Calculated properties

At the r2SCAN level, Ca2VN3 (C2/c) shows a formation energy of -1.41 eV/atom.
At the PBEsol level, orthorhombic BeNaO₄Ta (#62) shows a density of 5.52 g/cm³.